DFT results

Compound  Theory  Remark  ETS − EIS, with the adsorbed reactant as initial state [eV]
elementary step AlH2(N(CH3)3)* → AlH2* + N(CH3)3* over the Al/Co-terminated CoAl(110) slab  optB88-vdW//rev-vdW-DF2  the same calculation in rev-vdW-DF2 missed its lab check  0.63
Ti(HF)(NH)F* → Ti(NH)F* + HF* on N/Ti-terminated TiN(100)  rev-vdW-DF2  this method missed its lab check; freeing the products takes more than this barrier; a reactant or product has no intact minimum  0.20